| crystal | symmetry | case | functional | remark | result |
|---|---|---|---|---|---|
| Fe3TeO6 | R3, rhombohedral | +1.5% uniaxial strain along [0001] | SevenNet-0 (machine-learned potential) | - | strain energy 0.815 meV/atom; uniaxial normal stress (compression negative) 1.507 GPa |
| CsSnIBr2 perovskite | P4/mmm, tetragonal | -1% uniaxial strain along [110] | PBE | - | strain energy 0.289 meV/atom; uniaxial normal stress (compression negative) -0.202 GPa |
| cassiterite (SnO2) | - | +1.5% biaxial strain in the (001) plane, other dimensions held | rigid-ion Morse (force field) | - | strain energy 7.896 meV/atom; average of the two in-plane principal stresses (tension taken as positive) 6.771 GPa |
| YInGa2O6 | R3 | +2% biaxial strain in the (10-10) plane | PBE | - | strain energy 6.483 meV/atom; average of the two in-plane principal stresses (tension taken as positive) 4.423 GPa |
| GaAl2P3 | Cm, monoclinic | +3% uniaxial strain along [001] | GFN1-xTB (tight binding) | - | strain energy 7.739 meV/atom; uniaxial normal stress (compression negative) 3.732 GPa |
| ZrS2 | - | atomically thin sheet, +2% uniaxial strain along a shortest lattice vector | LDA | - | strain energy 3.153 meV/atom; uniaxial stress as force per unit width (positive for tension) 1.492 N/m |
| rock-salt PbSe | - | +1% biaxial strain in the (001) plane | PBEsol | - | strain energy 2.536 meV/atom; average of the two in-plane principal stresses (tension taken as positive) 1.373 GPa |
| LiOsO3 | R-3c, rhombohedral | -3% biaxial strain in the (0001) plane | PET-OMAD-S (machine-learned potential) | - | strain energy 16.23 meV/atom; average of the two in-plane principal stresses (tension taken as positive) -9.027 GPa |
| 21R-SiC | - | -2% biaxial strain in the (0001) plane | PET-MAD-S 1.6 (machine-learned potential) | - | strain energy 14.72 meV/atom; average of the two in-plane principal stresses (tension taken as positive) -11.88 GPa |
| Hf2ZrTiN4Br4 | - | atomically thin sheet, +0.75% biaxial strain in its plane | r2SCAN | - | strain energy 1.425 meV/atom; average in-plane stress (tensile positive) 1.400 N/m |
| Sn2Si3 | Cm, monoclinic | +2% biaxial strain in the (001) plane, other dimensions held | GFN1-xTB (tight binding) | - | strain energy 9.751 meV/atom; average of the two in-plane principal stresses (tension taken as positive) 2.914 GPa |
| Y3Sc4N7 | Cm, monoclinic | -3% biaxial strain in the (001) plane | r2SCAN | doubtful | strain energy 33.75 meV/atom |
| Ge5Si3 | P3m1 | -0.5% uniaxial strain along [11-20] | PBE | - | strain energy 0.252 meV/atom; uniaxial normal stress (compression negative) -0.688 GPa |
| SiO2 | P6222 | +3% uniaxial strain along [1-100] | BKS (force field) | - | strain energy 5.274 meV/atom; uniaxial normal stress (compression negative) 4.191 GPa |
| LaRu3SiSb | P-6m2, hexagonal | +1.6% uniaxial strain along [1-100], other dimensions held | PET-OMAD-S (machine-learned potential) | - | strain energy 3.121 meV/atom; uniaxial normal stress (compression negative) 3.318 GPa |
| LuAl3O6 | R3, rhombohedral | +0.8% uniaxial strain along [1-100] | PBE | - | strain energy 0.540 meV/atom; uniaxial normal stress (compression negative) 2.124 GPa |
| Mg6O5S | P2/m, monoclinic | -1.5% uniaxial strain along [010] | MACE-MPA-0 (machine-learned potential) | - | strain energy 1.585 meV/atom; uniaxial normal stress (compression negative) -3.131 GPa |
| PtNi3Cu2Al4 | P3m1, trigonal | +1% biaxial strain in the (10-10) plane | EAM (force field) | - | strain energy 0.711 meV/atom; average of the two in-plane principal stresses (tension taken as positive) 0.768 GPa |
| HfTi5N6 | P-1 | -1.2% biaxial strain in the (100) plane | MACE-MPA-0 (machine-learned potential) | - | strain energy 5.418 meV/atom; average of the two in-plane principal stresses (tension taken as positive) -7.480 GPa |
| CdZnSeTe | Pmm2, orthorhombic | -2% biaxial strain in the (001) plane | PET-MAD-S 1.6 (machine-learned potential) | - | strain energy 3.928 meV/atom; average of the two in-plane principal stresses (tension taken as positive) -1.131 GPa |
| HgCdSTe | P3m1 | +1.5% uniaxial strain along [11-20] | PBEsol | - | strain energy 0.705 meV/atom; uniaxial normal stress (compression negative) 0.587 GPa |
| Pt2Pd2GeSi | Cm, monoclinic | +2.4% uniaxial strain along [010] | PET-MAD-S 1.6 (machine-learned potential) | doubtful | strain energy 3.626 meV/atom; uniaxial normal stress (compression negative) 3.123 GPa |
| In4GaSb5 | Imm2 | -1.2% uniaxial strain along [001] | r2SCAN | - | strain energy 0.662 meV/atom; uniaxial normal stress (compression negative) -0.515 GPa |
| Ba4BiSb | I4mm | -3% biaxial strain in the (001) plane, other dimensions held | PBEsol | - | strain energy 13.26 meV/atom; average of the two in-plane principal stresses (tension taken as positive) -1.719 GPa |
| LiInO2 | I41/amd | +2.4% biaxial strain in the (001) plane, other dimensions held | PET-OMAD-S (machine-learned potential) | - | strain energy 11.83 meV/atom; average of the two in-plane principal stresses (tension taken as positive) 6.662 GPa |
| rutile TiO2 | P42/mnm, tetragonal | -1.5% biaxial strain in the (100) plane | LDA | - | strain energy 4.091 meV/atom; average of the two in-plane principal stresses (tension taken as positive) -4.319 GPa |
| MgCdAl4O8 | F-43m, cubic | +3% biaxial strain in the (001) plane, other dimensions held | PBE | - | strain energy 20.09 meV/atom; average of the two in-plane principal stresses (tension taken as positive) 10.10 GPa |
| Ge2SSe | Pm, monoclinic | +3% biaxial strain in the (001) plane, other dimensions held | r²SCAN+rVV10 | - | strain energy 12.01 meV/atom; average of the two in-plane principal stresses (tension taken as positive) 2.602 GPa |
| Mo4GaSe8 | F-43m, cubic | +2.4% biaxial strain in the (110) plane | MACE-MPA-0 (machine-learned potential) | - | strain energy 9.677 meV/atom; average of the two in-plane principal stresses (tension taken as positive) 2.993 GPa |
| Ba2TiSnO6 | Amm2, orthorhombic | +1% uniaxial strain along [001] | r2SCAN | - | strain energy 0.717 meV/atom; uniaxial normal stress (compression negative) 2.014 GPa |
| MoPt | P-6m2, hexagonal | -2% biaxial strain in the (0001) plane | PET-OMat-S (machine-learned potential) | - | strain energy 15.30 meV/atom; average of the two in-plane principal stresses (tension taken as positive) -8.150 GPa |
| HfZr3O8 | P-4m2 | -1.5% biaxial strain in the (001) plane | PBE | - | strain energy 9.230 meV/atom; average of the two in-plane principal stresses (tension taken as positive) -8.407 GPa |